Calculated properties

r2SCAN with a full core hole run on amorphous InGaZnO4, O atom (neighbours Ga at 1.98 Å (which has 4 O), In at 2.13 Å (5 O), Zn at 2.16 Å (5 O), In at 2.20 Å (5 O); 2.27 Å from the defect) at an O vacancy (charge +2; the missing O was bonded to 1 In, 2 Ga and 1 Zn; nearest metals Ga at 2.3 Å, In at 2.4 Å, Ga at 2.5 Å, Ga at 2.8 Å and Zn at 2.9 Å), 1 eV broadening, energy scale calibrated to ZnO's measured peak (remark: not checked against measurements; a learned potential made the glass) finished: peak cross-section of the O K-edge absorption (1st of 3 peaks) = 1.16 Mb, peak cross-section of the O K-edge absorption (2nd of 3 peaks) = 0.58 Mb, peak cross-section of the O K-edge absorption (3rd of 3 peaks) = 0.52 Mb